DFT results

clean copper (111) surface, ordered monolayer of the thiol C8H18S (R-SH → RS* + ½ H2, R = octyl), molecules packed at 3.64 per nm², 1 to a cell by r2SCAN+rVV10 on rev-vdW-DF2 geometries (remark: not checked against measurements) -> substrate work function before coating 4.95 eV
a-InGaZnO (In:Ga:Zn = 4:2:3), O atom (bonded to 3 In; 2.37 Å from the defect) at interstitial H (charge +1; as a hydroxyl; nearest metals In at 2.6 Å, In at 2.7 Å, Zn at 2.9 Å, In at 3.2 Å and In at 3.3 Å) by DFT-r2SCAN (remark: such values missed their lab check; a learned potential made the glass) -> nuclear quadrupole coupling constant C_Q of ¹⁷O 3.24 MHz, asymmetry parameter η of the electric field gradient tensor 0.85
Ta(CO)3(a) → Ta(CO)2(a) + CO(a) at the Si-terminated TaSi2(10-12) surface by harmonic transition-state theory on optB88-vdW//rev-vdW-DF2 (remark: the same calculation in rev-vdW-DF2 missed its lab check on barriers) -> decadic logarithm of the forward rate coefficient in s⁻¹ at 200 °C 8.2, decadic logarithm of the forward rate coefficient in s⁻¹ at 300 °C 8.9, decadic logarithm of the forward rate coefficient in s⁻¹ at 400 °C 9.4, log10 of the site-normalized backward rate constant in s⁻¹ at unit coverages, 300 °C 9.2
gaseous FeCpCl(CO)2, name: dicarbonylchloro(cyclopentadienyl)iron by B2GP-PLYP-D3(BJ)//ωB97X-D3(BJ) (remark: not checked against measurements) -> vertical IP 7.82 eV, adiabatic IP 7.66 eV
a-InGaZnO (In:Ga:Zn = 2:1:1), O atom (neighbours Ga at 1.83 Å (which has 4 O), Zn at 1.94 Å (4 O), In at 2.10 Å (5 O); 3.05 Å from the defect) at an O vacancy (charge +2; the missing O was bonded to 1 In, 2 Ga and 1 Zn; nearest metals Ga at 2.1 Å, Ga at 2.2 Å, In at 2.7 Å, Ga at 3.0 Å and Zn at 3.1 Å), broadening width 1 eV, energies corrected to reproduce the experimental peak in ZnO by LAK with a full core hole on r2SCAN geometries (remark: such values missed their lab check; a learned potential made the glass; includes a lasting rearrangement of the glass) -> O K-edge onset energy (σ = 0.25 Mb) 531.77 eV, E_centroid (O K-edge XAS, 528–548 eV) 538.45 eV, O K-edge XANES peak energy (peak 1 of 4) 533.7 eV, position of the 2nd of 4 oxygen K-edge absorption peaks 535.8 eV, O K-edge absorption peak energy (3rd of 4 peaks) 538.6 eV, energy position of peak 4 of 4 in the O K-edge X-ray absorption near-edge structure 546.3 eV
cubic diamond (C), Co_i, at the global minimum of its migration energy profile by DFT-r2SCAN (remark: a rival form or path lies close; this method missed its lab check) -> lowest principal value of the force dipole tensor at defect charge q = 0 (positive when it dilates the crystal) 21.5 eV, P2 (q = 0), elastic dipole tensor eigenvalue with P1 ≤ P2 ≤ P3 (positive for expansion) 58.1 eV, P1 in the 0 charge state (elastic dipole principal values ordered P1 ≥ P2 ≥ P3, positive for dilatation of the crystal) 58.1 eV
Ru monomer on Ta(110) with a quarter of the first-layer atoms replaced by Mo by transition-state theory on r2SCAN+rVV10 (remark: not checked against measurements; the added element's arrangement is assumed) -> Γ_hop per path in the easiest direction at 25 °C 0.020 s⁻¹, Γ_hop per path in the easiest direction at 100 °C 12 s⁻¹, Γ_hop per path in the easiest direction at 250 °C 20000 s⁻¹, Γ_hop per path in the easiest direction at 400 °C 1.2e+06 s⁻¹
gas-phase reaction Al(CH3CH(CH3)O)(CH3)2 + Si(OCH3)(OSiH3)3 → Al(CH3CH(CH3)O)(CH3O)(CH3) + Si(CH3)(OSiH3)3, second reactant: a molecular model of a methoxy group; surface modeled: silica by r2SCAN-D4//ωB97X-D3(BJ) (remark: not checked against measurements) -> ΔrH(298 K) -26.9 kJ mol⁻¹
•C≡Si3 center with F added close to the interface of Al2O3 with (0001)-oriented 4H-SiC, 1.1 Å from the Al2O3/4H-SiC(000-1) C-face interface (interface 2), on the 4H-SiC side by DFT-r2SCAN (remark: one site in one model; the site was built around H, so may be tight; a lower structure may be missing; the passivant also bonds to other atoms; not checked against measurements) -> energy released on binding a free F atom, with the defect in charge state 0 both before and after 3.35 eV, energy released on capture of an isolated fluorine atom from vacuum (EF − EV = 0 in 4H-SiC) 3.35 eV, energy cost of removing the bound F as a free atom with EF at mid-gap of 4H-SiC 2.99 eV, F binding energy Eb (free-atom reference, positive if bound, EF at the 4H-SiC CBM) 1.68 eV
the gas-phase dissociative electron attachment e⁻ + HfCl(OEt) → Hf(OEt) + Cl⁻ by CCSD(T)//ωB97X-D3(BJ) (remark: not checked against measurements; the spin-orbit correction may lower a closed shell slightly too much) -> thermodynamic threshold (T = 0 K) 1.72 eV
IrAl(110)/TaN(111)/IrAl(110) sandwich with CsCl-type IrAl and 7 atomic planes of Ta-terminated rock-salt TaN, layers given from bottom to top, coincidence supercell of 8:12:8 surface cells, strain ≤ 3.2%, close-packed directions rotated by 7° then 7° from one crystal to the next by r2SCAN + Landauer transport (remark: this method missed its lab check on sharp joins of pure metals; an idealized interface; a layer is distorted or partly rebuilt) -> Sharvin-corrected specific resistance 26.7 fΩ m², mean electron reflection probability 88.6 %, Landauer conductance divided by cross-sectional area 0.03321 ×10¹⁵ S/m²
amorphous InGaZnO4 with a low mass density of 4.75 g cm⁻³, In atom (with a share of the trapped electrons; neighbours O at 2.11, 2.13 and 2.21 Å; nearest metal Zn at 2.53 Å; 1.99 Å from the defect) at an O vacancy (charge 0; the missing O was bonded to 1 In and 2 Zn; nearest metals In at 2.0 Å, Zn at 2.2 Å, Zn at 2.6 Å, Ga at 3.1 Å and Ga at 3.3 Å) by LAK on r2SCAN geometries (remark: such values missed their lab check, which had only other elements; a learned potential made the glass; includes a lasting rearrangement of the glass; the sign means little, as η is near 1) -> ¹¹⁵In quadrupolar coupling constant C_Q -436 MHz, asymmetry parameter η of the electric field gradient tensor 0.90